DFT results

formula; space group; functional; result; measured
trigonal Pr2O2Se; P-3m1, No. 164; r2SCAN+rVV10; "crystallographic density D_x 6.54 g/cc; E_hull (compound itself excluded from the hull) -119 meV/atom"; density 6.65 g/cm³ (hexagonal)
hexagonal Pa2PbC; P63/mmc, No. 194; DFT-r2SCAN; "crystallographic density D_x 13.12 g/cc; E_hull (compound itself excluded from the hull) -32 meV/atom; cohesive energy 6.19 eV/atom; electronic density of states at the Fermi level N(E_F) 0.55 per eV per atom"; -
tetragonal La2SnSe; P4/mmm, No. 123; r2SCAN+rVV10; "crystallographic density D_x 6.17 g/cc; E_hull (compound itself excluded from the hull) 20 meV/atom; cohesive energy 5.23 eV/atom; electronic density of states at the Fermi level N(E_F) 0.20 per eV per atom"; -
tetragonal BeAl2S4; I-4, No. 82; DFT-r2SCAN; "crystallographic density D_x 2.37 g/cc; E_hull (compound itself excluded from the hull) 8 meV/atom; cohesive energy 4.50 eV/atom"; -
tetragonal SrCu2O2; I41/amd, No. 141; r2SCAN+U; "crystallographic density D_x 5.64 g/cc; E_hull (compound itself excluded from the hull) -11 meV/atom"; density 5.51 g/cm³ (single crystal, direct density measurement)
rhombohedral B8AsP; R3m, No. 160; r2SCAN+rVV10; "crystallographic density D_x 3.30 g/cc; E_hull (compound itself excluded from the hull) 40 meV/atom; cohesive energy 5.94 eV/atom"; -
CrNiAl2; P4/mmm; DFT-r2SCAN; "crystallographic density D_x 5.18 g/cc; E_hull (compound itself excluded from the hull) 40 meV/atom; cohesive energy 4.25 eV/atom; electronic density of states at the Fermi level N(E_F) 0.38 per eV per atom"; -
trigonal ZrZnAs2; P3m1, No. 156; DFT-HSE06; "crystallographic density D_x 5.81 g/cc; E_hull (compound itself excluded from the hull) 129 meV/atom"; -
Bi3Te; P-3m1; r2SCAN+rVV10; "crystallographic density D_x 9.17 g/cc; E_hull (compound itself excluded from the hull) 80 meV/atom; cohesive energy 2.57 eV/atom; electronic density of states at the Fermi level N(E_F) 0.55 per eV per atom"; -
rhombohedral Na2NiBeGa4As3; R3m, No. 160; DFT-r2SCAN; "crystallographic density D_x 4.90 g/cc; E_hull (compound itself excluded from the hull) 27 meV/atom; cohesive energy 3.21 eV/atom; electronic density of states at the Fermi level N(E_F) 0.08 per eV per atom"; -
cubic InAl3Sb4; P-43m, No. 215; r2SCAN+rVV10; "crystallographic density D_x 4.66 g/cc; E_hull (compound itself excluded from the hull) 6 meV/atom; cohesive energy 3.36 eV/atom"; -
MgSnVO3F3; P21/c; DFT-r2SCAN; "crystallographic density D_x 4.85 g/cc; E_hull (compound itself excluded from the hull) 20 meV/atom; cohesive energy 5.18 eV/atom"; -
cubic La3MgO; Pm-3m, No. 221; r2SCAN+rVV10; "crystallographic density D_x 5.72 g/cc; E_hull (compound itself excluded from the hull) -32 meV/atom; cohesive energy 4.80 eV/atom; electronic density of states at the Fermi level N(E_F) 0.70 per eV per atom"; -
AgSnSbSe3; P3m1; r2SCAN+rVV10; "crystallographic density D_x 6.56 g/cc; E_hull (compound itself excluded from the hull) 37 meV/atom; cohesive energy 3.21 eV/atom"; -
tetragonal Ti2Nb3Cu2; I4/mmm, No. 139; DFT-r2SCAN; "crystallographic density D_x 7.50 g/cc; E_hull (compound itself excluded from the hull) 25 meV/atom; cohesive energy 5.26 eV/atom; electronic density of states at the Fermi level N(E_F) 0.97 per eV per atom"; -
trigonal Ag2TeCl6; P-31m, No. 162; r2SCAN+rVV10; "crystallographic density D_x 4.16 g/cc; E_hull (compound itself excluded from the hull) 21 meV/atom; cohesive energy 2.58 eV/atom"; -